{"compound": "wurtzite GaN", "space_group": "P63mc", "system": "interstitial Ti, charge +2, spin 1, about C3v symmetry, nucleus: Ga with 4 N at 1.93 to 2.00 Å, 3.94 Å from the atom with the most spin, mean of 3 alike", "method": "HSE06", "remark": "the isotropic part lacks core polarization", "⁶⁹Ga isotropic hyperfine coupling [MHz]": -2.18, "axial hyperfine coupling constant b of ⁶⁹Ga (with A∥ = a + 2b) [MHz]": -0.26}
{"compound": "β-gallium(III) oxide", "space_group": "C2/m, monoclinic", "system": "chromium-on-gallium substitution, charge 0, spin 3/2, on the Ga site with 6 O at a mean 2.00 Å, about Cs symmetry, nucleus: Ga with 6 O at 1.94 to 2.08 Å, 3.08 Å from the atom with the most spin, mean of 2 alike", "method": "DD-PBE0 on HSE06 geometries", "remark": "the isotropic part lacks core polarization", "⁶⁹Ga isotropic hyperfine coupling [MHz]": 15.3, "axial hyperfine coupling constant b of ⁶⁹Ga (with A∥ = a + 2b) [MHz]": 0.86}
{"compound": "IGZO", "space_group": "P2/m, monoclinic", "system": "platinum-on-gallium substitution, Ga and Zn ordered in rows, charge 0, spin 1/2, about Cs symmetry, nucleus: Ga with 5 O at 1.88 to 2.14 Å, 5.46 Å from the atom with the most spin", "method": "DD-PBE0 on HSE06 geometries", "remark": "the isotropic part lacks core polarization", "⁶⁹Ga isotropic hyperfine coupling [MHz]": 7.50, "axial hyperfine coupling constant b of ⁶⁹Ga (with A∥ = a + 2b) [MHz]": 0.45}
{"compound": "zinc-blende GaAs", "space_group": "F-43m", "system": "vacancy of Ga, charge 0, spin 3/2, about C3v symmetry, nucleus: Ga with 4 As at 2.45 to 2.47 Å, 4.63 Å from the atom with the most spin, mean of 6 alike", "method": "DD-PBE0 on HSE06 geometries", "remark": "the isotropic part lacks core polarization", "⁶⁹Ga isotropic hyperfine coupling [MHz]": -6.40, "axial hyperfine coupling constant b of ⁶⁹Ga (with A∥ = a + 2b) [MHz]": 2.42}